Calculated properties

When the (100) surface of SrAg2As2 (space group P4/nmm) (8.8 Å film) is calculated with PBEsol, the mean nearest-neighbour distance is 2.737 Å, the film thickness t from the outermost nuclear positions is 6.897 Å and the minimum interatomic distance is 2.584 Å. We ran PBE on a scheelite-type PbMoO4(001) slab (film thickness 12.3 Å) and found that its mean nearest-neighbour distance is 1.907 Å, its film thickness t from the outermost nuclear positions is 11.03 Å and its minimum interatomic distance is 1.745 Å. We ran PBEsol on an AgCd(11-20) slab (space group P-6m2) (film thickness 9.0 Å) and found that its mean nearest-neighbour distance is 2.825 Å, its film thickness t from the outermost nuclear positions is 7.485 Å and its minimum interatomic distance is 2.793 Å. We ran PBEsol on a C49 HfSi2(001) slab (film thickness 9.1 Å) and found that its mean nearest-neighbour distance is 2.526 Å, its film thickness t from the outermost nuclear positions is 7.550 Å and its minimum interatomic distance is 2.375 Å. When the (001) surface of orthorhombic CuS (space group Cmcm) (21.9 Å film) is calculated with PBE, the mean nearest-neighbour distance is 2.213 Å, the film thickness t from the outermost nuclear positions is 19.13 Å and the minimum interatomic distance is 2.125 Å. When the (001) surface of WGeSi (space group Cmcm) (11.6 Å film) is calculated with PBE, the mean nearest-neighbour distance is 2.572 Å, the film thickness t from the outermost nuclear positions is 9.901 Å and the minimum interatomic distance is 2.517 Å. When a Pb3S2Se(11-20) slab (space group P-3m1) (film thickness 8.4 Å) is calculated with LDA, the mean nearest-neighbour distance is 2.720 Å, the film thickness t from the outermost nuclear positions is 6.294 Å and the minimum interatomic distance is 2.694 Å. When a Th2Ag(101) slab (space group I4/mcm) (film thickness 4.5 Å) is calculated with r2SCAN, the mean nearest-neighbour distance is 3.078 Å, the film thickness t from the outermost nuclear positions is 2.697 Å and the minimum interatomic distance is 3.031 Å. We ran PBE on a CrTe(001) slab (space group Fm-3m) (film thickness 17.2 Å) and found that its mean nearest-neighbour distance is 2.825 Å, its film thickness t from the outermost nuclear positions is 14.45 Å and its minimum interatomic distance is 2.803 Å. We ran PBE on a Cu2Zn(100) slab (space group C2/m) (film thickness 7.9 Å) and found that its mean nearest-neighbour distance is 2.522 Å, its film thickness t from the outermost nuclear positions is 6.420 Å and its minimum interatomic distance is 2.499 Å. We ran r2SCAN on a ThCr2Si2-type BaRh2As2(101) slab (film thickness 11.5 Å) and found that its mean nearest-neighbour distance is 2.580 Å, its film thickness t from the outermost nuclear positions is 10.58 Å and its minimum interatomic distance is 2.349 Å. We ran r²SCAN+rVV10 on a two-dimensional (2D) nanosheet of Sn2BiNbO6 (space group R3) (2-layer-thick film) and found that its mean nearest-neighbour distance is 2.064 Å, its separation of the outermost nuclei along the surface normal is 11.08 Å and its average interlayer spacing is 6.673 Å. We ran LDA on a Ta2O5(001) slab (space group C2/m) (film thickness 10.3 Å) and found that its mean nearest-neighbour distance is 1.901 Å, its film thickness t from the outermost nuclear positions is 9.147 Å and its minimum interatomic distance is 1.859 Å. When the (110) surface of rock-salt KCl (space group Fm-3m) (6.8 Å film) is calculated with PBE (remark: doubtful), the mean nearest-neighbour distance is 3.126 Å. When an α-Al2O3(0001) slab (film thickness 6.5 Å) is calculated with PBEsol, the mean nearest-neighbour distance is 1.784 Å, the film thickness t from the outermost nuclear positions is 4.316 Å and the minimum interatomic distance is 1.699 Å. When a GaNbO4(010) slab (space group Cmmm) (film thickness 6.7 Å) is calculated with PBEsol, the mean nearest-neighbour distance is 1.923 Å, the film thickness t from the outermost nuclear positions is 6.075 Å and the minimum interatomic distance is 1.888 Å. When a (11-20) surface slab of MgSnCTe (~8 Å thick, indexed on the ordered crystal's axes, outermost Te replaced by Se) is calculated with PBE, the mean nearest-neighbour distance is 2.278 Å, the separation of the outermost nuclei along the surface normal is 6.694 Å and the separation between a replacement atom and the closest atom in the rest of the thin film is 2.589 Å. We ran PBEsol on a FeCoNi2(110) slab (space group Pmmm) (film thickness 6.0 Å) and found that its mean nearest-neighbour distance is 2.422 Å, its film thickness t from the outermost nuclear positions is 4.032 Å and its minimum interatomic distance is 2.409 Å. We ran PBE on the (11-20) surface of Ga4AlAs5 (space group R3m) (8.1 Å film) and found that its mean nearest-neighbour distance is 2.469 Å, its film thickness t from the outermost nuclear positions is 6.635 Å and its minimum interatomic distance is 2.448 Å. We ran PBE on the (11-20) surface of NiAs-type CrSb (space group P63/mmc) (6.0 Å film) and found that its mean nearest-neighbour distance is 2.698 Å, its film thickness t from the outermost nuclear positions is 4.009 Å and its minimum interatomic distance is 2.692 Å. We ran PBEsol on a fcc Pt(110) slab (film thickness 4.2 Å) and found that its mean nearest-neighbour distance is 2.633 Å, its film thickness t from the outermost nuclear positions is 2.587 Å and its minimum interatomic distance is 2.587 Å. When a zincblende AlSb(110) slab (film thickness 17.6 Å) is calculated with PBE, the mean nearest-neighbour distance is 2.683 Å, the film thickness t from the outermost nuclear positions is 15.94 Å and the minimum interatomic distance is 2.661 Å. When an Al3P2As(010) slab (space group Imm2) (film thickness 11.7 Å) is calculated with PBEsol, the mean nearest-neighbour distance is 2.360 Å, the film thickness t from the outermost nuclear positions is 10.18 Å and the minimum interatomic distance is 2.330 Å. We ran PBE on a TiTaGe2(010) slab (space group Amm2) (film thickness 6.1 Å) and found that its mean nearest-neighbour distance is 2.627 Å, its film thickness t from the outermost nuclear positions is 4.402 Å and its minimum interatomic distance is 2.602 Å. We ran PBE on a Mn2Ru3(001) slab (space group Immm) (film thickness 19.9 Å) (remark: not the ground state) and found that its mean nearest-neighbour distance is 2.582 Å, its film thickness t from the outermost nuclear positions is 18.32 Å and its minimum interatomic distance is 2.529 Å. We ran PBEsol on a rocksalt TiN(110) slab (space group Fm-3m) (film thickness 10.4 Å) and found that its mean nearest-neighbour distance is 2.043 Å, its film thickness t from the outermost nuclear positions is 8.858 Å and its minimum interatomic distance is 1.975 Å. We ran LDA on a (001) surface slab of HfGe2 (approx. thickness 9 Å, Zr instead of the outermost Hf) and found that its mean nearest-neighbour distance is 2.609 Å, its separation of the outermost nuclei along the surface normal is 7.655 Å and its separation between a replacement atom and the closest atom in the rest of the thin film is 2.667 Å. When an ordered Sn0.5Si0.5O2(110) slab (space group I41/amd) (film thickness 11.6 Å) is calculated with PBE, the mean nearest-neighbour distance is 1.733 Å, the film thickness t from the outermost nuclear positions is 11.27 Å and the minimum interatomic distance is 1.642 Å. We ran PBEsol on a Fe2CoNi(110) slab (space group P4/mmm) (film thickness 4.1 Å) and found that its mean nearest-neighbour distance is 2.345 Å, its film thickness t from the outermost nuclear positions is 2.171 Å and its minimum interatomic distance is 2.337 Å. When a M'-type YTaO4(010) slab (film thickness 11.1 Å) is calculated with PBE, the mean nearest-neighbour distance is 1.971 Å, the film thickness t from the outermost nuclear positions is 10.13 Å and the minimum interatomic distance is 1.855 Å. We ran PBEsol on a Ga2AlNP2(100) slab (space group Imm2) (film thickness 5.4 Å) and found that its mean nearest-neighbour distance is 2.115 Å, its film thickness t from the outermost nuclear positions is 4.324 Å and its minimum interatomic distance is 1.876 Å. We ran PBEsol on a EuS(001) slab (space group Fm-3m) (film thickness 8.6 Å) and found that its mean nearest-neighbour distance is 2.823 Å, its film thickness t from the outermost nuclear positions is 5.798 Å and its minimum interatomic distance is 2.787 Å.